Simulation summary

1. Mn6NiZnSn (Cm): DFT (r2SCAN) max. atomic moment 3.84 Bohr magnetons, magnetic polarization J 0.05 T, magnitude of the spin polarisation P at the Fermi energy 2 %, E(lowest non-FM order) − E(FM) -127 meV per magnetic atom
2. Sc<sub>2</sub>CBr (R3m): DFT (r2SCAN) magnetic moment per atom 0.1 μB per atom